Computed values

Calculations on rhombohedral U3AcCs2O12 (space group R-3m) with DFT-r2SCAN yield a D(EF) of 0.52 per eV per atom. With DFT-r2SCAN, we obtain for tetragonal NiCaAs2 (space group I4/mmm) a D(EF) of 0.50 per eV per atom. Calculations on Mg2Au4ZnAl (space group R-3m) with DFT-r2SCAN yield a D(EF) of 0.26 per eV per atom. With DFT-r2SCAN, we obtain for Ti5Fe4Ir (space group P4/mmm) a D(EF) of 0.55 per eV per atom. With DFT-r2SCAN, we obtain for orthorhombic TaSi (space group Immm) a D(EF) of 0.14 per eV per atom. Calculations on hexagonal Sn2In3CoY3 (space group P-62m) with DFT-r2SCAN yield a D(EF) of 0.27 per eV per atom. Calculations on monoclinic Pd3NiSi4 (space group P2_1/m) with DFT-r2SCAN yield a D(EF) of 0.26 per eV per atom. With DFT-r2SCAN, we obtain for trigonal Rh2Co (space group P-3m1) a D(EF) of 1.18 per eV per atom. With r²SCAN+rVV10, we obtain for monoclinic Ce2CaK3S6 (space group C2/m) a D(EF) of 0.89 per eV per atom. Calculations on tetragonal AlPdIrTi (space group I-4m2) with DFT-r2SCAN yield a D(EF) of 0.29 per eV per atom. With DFT-r2SCAN, we obtain for tetragonal Zn4Rh5Nb (space group P4/mmm) a D(EF) of 0.55 per eV per atom. Calculations on Y2NiRh3Ge4 (space group P-4m2) with DFT-r2SCAN yield a D(EF) of 0.55 per eV per atom. Calculations on tetragonal Fe8BaAs4 (space group I4/m) with DFT-r2SCAN yield a D(EF) of 0.44 per eV per atom. Calculations on orthorhombic Sn3Ag2Ba3 (space group Cmcm) with DFT-r2SCAN yield a D(EF) of 0.67 per eV per atom. Calculations on tetragonal Cu3PtTi8 (space group P4/mmm) with DFT-r2SCAN yield a D(EF) of 0.42 per eV per atom. With DFT-r2SCAN, we obtain for La2IrPd (space group P21/m) a D(EF) of 0.54 per eV per atom. With DFT-r2SCAN, we obtain for orthorhombic Pd4ZrSb (space group Cmmm) a D(EF) of 0.37 per eV per atom. Calculations on monoclinic PtFeLi4O6 (space group C2) with r²SCAN+U yield a D(EF) of 0.41 per eV per atom. Calculations on LaPd2Zn2 (space group C2/m) with DFT-r2SCAN yield a D(EF) of 0.53 per eV per atom. With DFT-r2SCAN, we obtain for orthorhombic Ag3La (space group Pmmn) a D(EF) of 0.45 per eV per atom. With DFT-r2SCAN, we obtain for hexagonal ZnPdSm (space group P-62m) a D(EF) of 0.66 per eV per atom. With DFT-r2SCAN, we obtain for rhombohedral TaBi6O12 (space group R-3) a D(EF) of 0.49 per eV per atom. Calculations on tetragonal MnMg8 (space group I4/mmm) with DFT-r2SCAN yield a D(EF) of 0.47 per eV per atom. With DFT-r2SCAN, we obtain for tetragonal Rh2RuScB (space group P4/mmm) a D(EF) of 0.45 per eV per atom.